C at the 86° (8 9̄ 1 5)/(4 3̄ 1̄ 1̄5) asymmetric GB in hcp Ru, lowest arrangement found, 1.93 solute atoms per nm²
functional: GGA-PBEsol
remark: not checked against measurements
average segregation energy per solute atom (reference: most stable site in bulk Ru, negative if bound): -1.62 eV